Computed values

## 4H-SiC(0001) with a monolayer of OH (one on each top Si site), Al atom (bonded to O and 2 C, and to O of the surface) of intact adsorbed AlMe2(OiPr), adsorbate coverage of 1.02 per nm²
HSE06 ΔSCF on r2SCAN+rVV10 geometries results
remark: its lab check passed, but had no case like this; an idealized termination; its calibration, in a metal, may not carry over
Al 2p3/2 binding energy (referenced to the vacuum level of the adsorbate-free surface, calibrated to one measured line): 77.87 eV